{"formula": "Bi₂OSe₂", "sg": "C2/m, No. 12", "xc": "r²SCAN+D4", "B0 [GPa]": 28}
{"formula": "Pr₂Pd₂Ag", "sg": "P4/mbm, No. 127", "xc": "r²SCAN", "B0 [GPa]": 78}
{"formula": "Y₄HgS₂", "sg": "Cmcm, No. 63", "xc": "PBEsol", "B0 [GPa]": 81}
{"formula": "BaRhSb₂", "sg": "Cmcm, No. 63", "xc": "r²SCAN+rVV10", "B0 [GPa]": 69}
{"formula": "MgCdGe", "sg": "P6̄2m, No. 189", "xc": "r²SCAN", "B0 [GPa]": 61}
{"formula": "Mn₄Co₅Ga", "sg": "R3̄m, No. 166", "xc": "r²SCAN", "B0 [GPa]": 179}
{"formula": "ordered ZnTe₀.₅Se₀.₅", "sg": "I4̄2d, No. 122", "xc": "r²SCAN+rVV10", "B0 [GPa]": 59}
{"formula": "Li2BaAu3", "sg": "Cmcm", "xc": "PBEsol", "B0 [GPa]": 40}
{"formula": "titania(B)", "measured": "TiO2 (rutile, P42/mnm): bulk modulus = 222 GPa (K' fixed at 4, high-pressure X-ray diffraction)", "xc": "r²SCAN", "B0 [GPa]": 199}
{"formula": "NbNiOs", "sg": "Cmcm, No. 63", "xc": "r²SCAN+rVV10", "B0 [GPa]": 283}
{"formula": "Sr₅Ti₂N₆", "sg": "P1̄, No. 2", "xc": "r²SCAN", "B0 [GPa]": 80}
{"formula": "SrGe₂ (strontium digermanide)", "sg": "Pnma, No. 62", "xc": "r²SCAN+rVV10", "B0 [GPa]": 39}
{"formula": "Cs₂MnCl₄ (dicesium manganese tetrachloride)", "sg": "I4/mmm, No. 139", "xc": "r²SCAN+U+rVV10", "B0 [GPa]": 24}
{"formula": "MgTi", "sg": "Cmme, No. 67", "xc": "PBEsol", "B0 [GPa]": 66}
{"formula": "Sr₂CuO₃ (distrontium copper trioxide)", "sg": "Immm, No. 71", "xc": "r²SCAN+U+rVV10", "B0 [GPa]": 112}
{"formula": "ilmenite-type cadmium metagermanate", "xc": "r²SCAN", "B0 [GPa]": 176}